With PBEsol+DMFT, we obtain for the (001) surface of monoclinic Gd1 O4 Ru1 in P2₁/c (10.8 Å film) (remark: not the ground state; 4f levels left out) a calculated band gap of 0.0 eV. Calculations on a (0001) film of TiGe2 (about 11 Å thick, with Hf for the outermost Ti) with HSE06 yield a density of states within about 0.2 eV of the Fermi level of 0.354 states/eV per atom. With HISS, we obtain for a free-standing 2D crystal of ordered Hf₀.₆Zr₀.₄S₁.₆Te₀.₄ an electron affinity of 4.9 eV. Calculations on a neutral Sr-on-Al antisite in Sr3NbAl2O9 in P-3m1 (45-atom cell) with r2SCAN yield a mean outward shift of the defect site's first shell of neighbours of 0.260 Å and a largest shift of a host atom of 0.568 Å. Calculations on the Ta_Ti⁰ defect (site 1 of 2) in monoclinic ordered TiTa₀.₂₅Nb₀.₇₅C₂ in C2/m (48-atom cell, from the pure elements) with r2SCAN+SOC (remark: doubtful: it includes the strain energy of another functional's geometry) yield a formation energy of 0.5 eV. Calculations on rhombohedral As1 Sn1 Te3 in R3m with LDA yield a density of states within about 0.2 eV of the Fermi level of 0.469 states/eV per atom. Calculations on a (100) surface slab of Al3 Ti2 (about 8 Å thick ({110} on the underlying cubic axes), with Mg for the outermost Al) with r2SCAN yield a work function of 3.4 eV. With PBEsol, we obtain for the Cl_As defect in chalcopyrite zinc germanium diarsenide in I4̄2d (1 in 16) a calculated gap between filled and empty levels of 0.000 eV.